MnFeNi2 (I-4m2, No. 119), (100) slab, 5.3 Å thick; PBE; surface energy σ: 2.1 J/m²
B3N2P (P3m1, No. 156), carbon atom occupying a nitrogen lattice site (CN) (site 2 of 2), site fraction 1/8; r²SCAN; cell parameter a: 2.766 Å; c: 6.997 Å; average nearest-neighbor distance at the 4-coordinate dopant site: 1.629 Å; relative variation of the volume per atom: -0.222 %